DFT results

vacancy-ordered double perovskite Rb2ZrCl6 (Fm-3m), neutral Rb vacancy, 36-atom cell by r²SCAN+D3(BJ) (remark: doubtful) -> total spin magnetic moment of the cell 1 μ_B
Pb2Bi2S5 (P-3m1), sheet, 2 layers by v2-sregTM -> calculated energy band gap 0.98 eV
HfZrN₂ (P6₃/mmc, hexagonal), (112̄0) face, 7.9 Å film by DFT (PBEsol) -> electronic DOS in a window of about ±0.2 eV centered on the Fermi energy 0.380 states/eV per atom
Ba₂YPd₃Sb₄ (C222, orthorhombic), Pt at the Pd position (4-fold site), 1 in 9 by r2SCAN meta-GGA -> electronic DOS in a window of about ±0.4 eV centered on the Fermi energy 0.358 states/eV per atom